PdAu3Cu2In3 [P-62m], neutral Au-on-In antisite, 27-atom cell, from the pure elements by r2SCAN -> E_form 0.10 eV
HfRuPdGa [I-4m2] by optB88-vdW (remark: doubtful: it includes the strain energy of another functional's geometry) -> heat of formation -0.65 eV/atom
LaLuO₃ [R-3], (0001) facet, 10.2 Å slab by PBEsol -> conduction band minimum below the vacuum level 0.88 eV
CdHgS2 [P-4m2], (100) surface, 14.5 Å film by HSE06 -> mean nearest-neighbour (NN) spacing 2.513 Å, extent of the slab's atomic coordinates along the surface normal 12.85 Å, smallest interatomic separation 2.458 Å
Ta6SnPb [F4132] by r2SCAN -> density of states within about 0.4 eV of the Fermi energy 0.901 states/eV per atom
Ti₄AgAl₅ [P4/mmm], neutral Al-site vacancy (site 1 of 3), periodic cell with 40 atoms by HSE06 -> density of states within about 0.4 eV of the Fermi energy 0.482 states/eV per atom
ScZrAl [I4mm], (100) facet, 11.0 Å slab by MVS -> electron work function 3.56 eV
Ti4CoAg [P4/mmm] by r2SCAN -> cell volume per atom 15.8 A^3/atom
RuRhPt2Al4 [P4mm] by PET-MAD-S 1.6 (machine-learned potential) -> C44 106.0 GPa, VRH Poisson's ratio 0.319
Mg₁₄NbCu [P-6m2], neutral Mg-site vacancy (next to 10 Mg and 2 Nb), periodic cell with 48 atoms by AM05 -> density of states within about 0.4 eV of the Fermi energy 0.493 states/eV per atom
NbRuCo [P6₃/mmc], (11-20) facet, 8.4 Å slab by r2SCAN -> γ_surf 2.64 J/m^2
Sn₅Ge₁₀Si [P3m1], neutral Li interstitial defect, periodic cell with 48 atoms by PBEsol -> calculated occupied-unoccupied gap 0.000 eV
IrSn₂, (311) thin film, ~8 Å thick, outermost Sn replaced by Pb by HISS -> electron work function 4.45 eV
UV₂O₆ [P-31m] by r2SCAN -> maximum spin magnetic moment on a single atom 1.446 μB
VWRh₆ [P-6m2], neutral N interstitial defect, vs. pure elements, 24 atoms/cell by r2SCAN -> E_form 1.36 eV
Cr₃As [Pm-3n], neutral H interstitial defect, periodic cell with 32 atoms by PBEsol+DMFT -> max. long-lived d moment (PM state) 0.256 μB, largest instantaneous d-electron local moment 1.974 μB